Formula  Symmetry  Functional  Volume [Å³ per atom]
F₁₄Ti₂Xe₃  P1̄, #2  r2SCAN+D4  19.6
Na3Co2FeO6  C2/m  r2SCAN meta-GGA  9.7
GaNd₂Zn  Amm2, #38  r2SCAN meta-GGA  25.8
MnMoSCl3  Pm  r2SCAN+U  22.9